CaAl$_{1.75}$Lu$_{0.25}$O$_{4}$ in Pnma, substitutionally disordered alloy
functional: r²SCAN
formation energy: -3.30 eV per atom

Fe$_{0.75}$Ti$_{2.25}$AlC in Pm$\bar{3}$m, substitutionally disordered alloy
functional: r²SCAN
formation energy: -0.47 eV per atom

BaZn(CO$_{3}$)F$_{2}$ in P6$_{3}$/m
functional: r²SCAN
formation energy: -2.57 eV per atom

Bi$_{2}$Te$_{2}$Se$_{0.6}$S$_{0.4}$ in R$\bar{3}$m, substitutionally disordered alloy
functional: r2SCAN+rVV10
formation energy: -0.34 eV per atom

AgCuGa2O4 in P-6m2
functional: r²SCAN
formation energy: -1.47 eV per atom

CaPd$_{2}$As$_{2}$ in I4/mmm
functional: r²SCAN
formation energy: -0.80 eV per atom

V$_{0.5}$W$_{0.5}$ in Im$\bar{3}$m, substitutionally disordered alloy
functional: r²SCAN
formation energy: -0.07 eV per atom

La$_{0.5}$In$_{0.5}$Te in Fm$\bar{3}$m, substitutionally disordered alloy
functional: r2SCAN+rVV10
formation energy: -1.18 eV per atom